First-principles data

Q: What does HISS give for a Si dangling bond (backed by two Si and one Ge, a model of the Pb1 centre) near the interface of SiO2 on Si0.75Ge0.25(001) strained to Si (1.0 Å into the Si0.75Ge0.25 from interface 1, total charge +1, reaction: Si-H + H on an anion → bare Si + H2) (remark: one path at one site in one model; the H2 is bound to the site; the reactants have a lower arrangement; the same calculation in HSE06 missed its lab check)?
A: The energy of the initial state relative to the neutral dangling bond alone, H2 in the gas and a hole at the valence edge of Si0.75Ge0.25 is -0.07 eV.